Simulation summary

C12H4I4Te2S4 [P-1, No. 2] by r2SCAN+D3(BJ)-ATM -> conduction-band effective mass 0.66 m_e
NbMn2Te6 [C2/m, No. 12], at the lattice parameters of NbTi2Te6 by rVV10 -> density of states within about 0.2 eV of the Fermi energy 0.500 states/eV per atom, spin polarization near EF -41.00 %, maximum site-projected spin moment 2.776 Bohr magnetons
C20H14N4 [P-1, No. 2], pressurized to 3 GPa by HSE06+D3(BJ) -> calculated E_gap 2.47 eV
VRe [P21/m, No. 11] by HSE -> density of states within about 0.2 eV of the Fermi energy 0.402 states/eV per atom, Fermi-surface average of vF 6.444 10⁵ m/s